{"formula": "GeSSe", "case": "sheet", "xc": "LDA", "formation energy [eV per atom]": -0.2}
{"formula": "tetragonal TaMoN2", "sg": "P4/mmm, No. 123", "xc": "PET-OMat-S (machine-learned potential)", "formation energy [eV per atom]": -0.6}
{"formula": "orthorhombic ordered Sr0.5Ca1.5ZnN2", "sg": "Amm2, No. 38", "xc": "PBEsol", "formation energy [eV per atom]": -0.8}
{"formula": "monoclinic TaNb2PO10", "sg": "Pm, No. 6", "xc": "PBE", "formation energy [eV per atom]": -2.4}